DFT results

Calculations on Ag2HgSnTe2Se2 in C2 with r2SCAN+rVV10 yield a bulk modulus B of 36 GPa.
Calculations on tetragonal InPS$_4$ in #82 with LDA yield a bulk modulus B of 28 GPa.
Calculations on half-Heusler HfNiSi with r2SCAN yield a bulk modulus B of 166 GPa.
Calculations on orthorhombic Ca$_2$In in #62 with r2SCAN yield a bulk modulus B of 30 GPa.